First-principles data

Within HSE06+D3, trigonal ordered ZrS0.2Se1.8 (space group P3m1) (under biaxial strain of -2% in the (0001) plane) is found to have a calculated direct gap E_g,dir of 1.591 eV, an E(ε) − E(0) of 8.971 meV per atom and a direction-averaged in-plane stress σ_ip (positive for tension) of -2.963 GPa.
Within DD-RSH-CAM, orthorhombic ordered Rb2Zr0.5Ti0.5As2 (space group I222) is found to have a calculated band gap of 1.33 eV.
orthorhombic Ca1 Se3 Sn2 (space group Immm) was studied in GGA-PBEsol, where its volume equals 26.3 Å^3/atom.
Au2InBi3 (space group P4/mmm) was studied in DFT-LDA, where its calculated band gap equals 0.00 eV.
Within GGA-PBEsol, tetragonal Nb1 W4 (space group I4/m) is found to have a single-crystal elastic constant C33 of 505.3 GPa, a single-crystal elastic constant C44 of 124.9 GPa, a Poisson's ratio (Voigt–Reuss–Hill average) of 0.298, a longitudinal acoustic velocity (polycrystalline average) of 5.256 km/s, a transverse wave speed c_T in a polycrystalline solid of 2.819 km/s and a Debye characteristic temperature from elastic data of 372.0 K.
Within OFR2, trigonal Cr1 N6 Nb3 Ti2 (space group P3m1) is found to have a magnetization M of 0.18 μB per atom.
Within rev-vdW-DF2, trigonal ordered CuGaSe1.75Te0.25 (space group P3m1) is found to have a calculated density of 5.456 g/cc, a mean nearest-neighbour distance of 2.422 Å, an a-axis lattice constant of 3.947 Å, a c lattice constant of 27.38 Å and an average Cu-site bond length (4 nearest neighbors) of 2.348 Å.
Within DFT-LDA, monoclinic Se1 Sn3 Te5 Zn3 (space group P2/m) is found to have a DOS near E_F (about ±0.4 eV) of 0.283 states/eV per atom.
monoclinic Co4 Rh4 W1 (space group Cm) (under biaxial strain of +1% in the (100) plane) was studied in r2SCAN meta-GGA, where its calculated band gap equals 0.00 eV.
Within MACE-MPA-0 (machine-learned potential), Ga4SbAs3 (space group Cm) is found to have a formation enthalpy of -0.28 eV per atom.
monoclinic Be1 Cd2 Hg1 Te4 (space group Cm) was studied in PET-OMat-S (machine-learned potential), where its Hill shear modulus equals 15.95 GPa, its Hill-averaged Young's modulus equals 41.99 GPa, its Poisson's ratio (Voigt–Reuss–Hill average) equals 0.316, its longitudinal acoustic velocity (polycrystalline average) equals 3.141 km/s, its transverse wave speed c_T in a polycrystalline solid equals 1.628 km/s and its Debye characteristic temperature from elastic data equals 169.9 K.
tetragonal tripotassium hexafluoroaluminate (space group I4/m) was studied in HSE06 hybrid DFT, where its calculated band gap equals 8.70 eV.
tetragonal Al1 Cu1 V1 (space group P4/nmm) was studied in PET-OMAD-S (machine-learned potential), where its lowest zone-centre optic mode frequency (negative when imaginary) equals 132.5 cm^-1.
hexagonal vanadium(IV) telluride (space group P6_3mc) was studied in DFT-LDA (remark: doubtful: it includes the strain energy of another functional's geometry), where its formation enthalpy equals -0.25 eV per atom.
Within PBEsol+SOC, In2NBi (space group P4/nmm) is found to have a calculated band gap of 0.00 eV.
Within SCAN, BaAu (space group Pnma) is found to have a DOS near E_F (about ±0.2 eV) of 0.634 states/eV per atom.
Within r2SCAN meta-GGA, monoclinic Ga2 S1 Se1 Te1 (space group Cm) is found to have a m_e* of 0.22 mₑ.
Within HSE06+D3, triclinic C14H10N4O4 (space group P-1) is found to have a longest center-to-vertex distance in the N coordination polyhedron of 1.334 Å.
Within HSEsol, monoclinic ordered Mg0.2Cd0.8S0.6Te0.1Se0.3 (space group Pm) (at p = 2 GPa) is found to have a calculated direct gap E_g,dir of 1.637 eV.
Within BEEF-vdW, tetragonal Ge2 Np1 Rh2 (space group I4/mmm) (under uniaxial strain of +3% in the [001] direction) (remark: doubtful: the cell isn't fully relaxed) is found to have a DOS near E_F (about ±0.2 eV) of 1.276 states/eV per atom, a spin polarisation of the electronic states near the Fermi level of 64.04 %, a highest spin moment of any atom of 4.025 μB, an E(ε) − E(0) of -0.777 meV per atom and a uniaxial stress (+ tensile, − compressive) of 4.380 GPa.
rhombohedral Al2 Ge1 Mg1 O6 (space group R3) was studied in r2SCAN meta-GGA, where its volume equals 9.0 Å^3/atom.
Within GGA-PBEsol, tetragonal Ga2 Hg1 Rh1 Sr1 (space group P4/mmm) is found to have a single-crystal elastic constant C33 of 184.7 GPa, a single-crystal elastic constant C44 of 1.18 GPa and a Poisson's ratio (Voigt–Reuss–Hill average) of 0.371.
Within TASK, an atomically thin sheet of Bi2 Ge2 S5 is found to have a harmonic mean of the directional hole effective masses of 1.166 mₑ.
Within PET-OMat-S (machine-learned potential), tetragonal Au1 Mg2 Zr1 (space group I4/mmm) is found to have a Hill shear modulus of 30.24 GPa, a Hill-averaged Young's modulus of 80.25 GPa, a single-crystal elastic constant C11 of 150.1 GPa, a single-crystal elastic constant C12 of 29.97 GPa, a single-crystal elastic constant C13 of 61.63 GPa and a single-crystal elastic constant C33 of 93.55 GPa.